Computed values

With r2SCAN+rVV10 shifted to the HSE06 gap, we obtain for FrPt2Se3 (space group R-3m) a computed onset–gap separation (E_onset − E_gap) of 0.09 eV, a threshold energy for direct absorption of 10 per micrometer of 2.06 eV, a 589 nm absorption coefficient due to k-conserving transitions of 13 per μm and an ideal PCE at 0.5 μm absorber thickness (direct transitions only) of 24.9 %.
With r²SCAN, we obtain for orthorhombic Al1 Pt1 Zr2 (space group Amm2) a computed Eg (with SOC) of 0.00 eV.
With r²SCAN, we obtain for tetragonal Ru4 Si3 V1 (space group P4/mmm) a mean atoms-in-molecules (AIM) charge on V of 1.18 e, a mean atoms-in-molecules (AIM) charge on Ru of -0.82 e and a mean atoms-in-molecules (AIM) charge on Si of 0.70 e.
With r2SCAN+U+rVV10, we obtain for rhombohedral Cu1 Mn3 O8 (space group R-3m) a reflectance dip wavelength of 560 nm and a reflectivity at the bottom of the spectral dip of 22 %.